We ran optB88-vdW//rev-vdW-DF2 on the reaction SiCl3* → SiCl2* + Cl* on Rh(100) (remark: the same calculation in rev-vdW-DF2 missed its lab check) and found that its activation energy from the adsorbed reactant is 0.04 eV.